First-principles data

With PET-OMat-S (machine-learned potential), we obtain for GeIr₂Se₈Sn [#2] (remark: doubtful: it includes the strain energy of another functional's geometry) an E_form of -0.27 eV/atom.
Calculations on Ta4Rh3 [P6/mmm] with optB86b-vdW yield an E_form of -0.37 eV/atom.
With WC, we obtain for Al₄CoCu₂NiPt₂ [#8] (remark: doubtful: it includes the strain energy of another functional's geometry) an E_form of -0.46 eV/atom.
Calculations on yttrium scandium indium nitride (YScIn₂N₄) [#10] with TM yield an E_form of -0.89 eV/atom.
With r²SCAN, we obtain for Mg₂O₆SrTe [#148] an E_form of -2.30 eV/atom.
With PET-OMat-S (machine-learned potential), we obtain for indium gallium aluminum antimonide (InGa₂AlSb₄) [#82] an E_form of -0.13 eV/atom.
Calculations on intermetallic MoAgNi₂ [#25] with revTPSS yield an E_form of 0.25 eV/atom.
Calculations on BBi₂GaIn₂Sb₂ [#25] with PBEsol yield an E_form of 0.24 eV/atom.